formula; space group; method; remark; energy of mixing from CdSnBr4 and CdSnI4 in the C2/m structure [meV/atom]
CdSnI3Br; Cm, #8; LDA; doubtful: it includes the strain energy of another functional's geometry; 6.238